SrGaPO [P63mc], holes; HSE06+SOC; thermopower at 600 K for a doping level of 1e+18 cm⁻³ 616 uV/K; thermopower at 600 K for a doping level of 1e+19 cm⁻³ 420 uV/K; thermopower at 600 K for a doping level of 1e+20 cm⁻³ 236 uV/K; thermopower at 600 K for a doping level of 1e+21 cm⁻³ 79 uV/K